Calculated properties

alpha-gallium nitride, lithium-calcium pair (Li_i–Ca_Ga), charge +1, spin 1/2, about Cs symmetry, nucleus: Ga with 4 N at 1.93 to 1.95 Å, 4.6 Å from the atom with the most spin, mean of 2 alike by DD-PBE0 on HSE06 geometries (remark: the isotropic part lacks core polarization) => Fermi contact term for ⁶⁹Ga -6.21 MHz, anisotropic part (A∥ − a_iso)/2 of the ⁶⁹Ga hyperfine interaction 3.71 MHz
β-gallium oxide in C2/m, lithium-carbon pair (LiGa–CO), charge +1, spin 1/2, on the Ga site with 6 O at a mean 2.00 Å and the O site with 4 Ga at a mean 2.01 Å, about Cs symmetry, nucleus: Ga with 5 O at 1.91 to 2.00 Å, 3.41 Å from the atom with the most spin, mean of 2 alike by r2SCAN on HSE06 geometries (remark: this charge is never the stable one; the isotropic part lacks core polarization; in a test radical the isotropic part was over 25% off the all-electron value) => Fermi contact term for ⁶⁹Ga 28.4 MHz, anisotropic part (A∥ − a_iso)/2 of the ⁶⁹Ga hyperfine interaction 1.63 MHz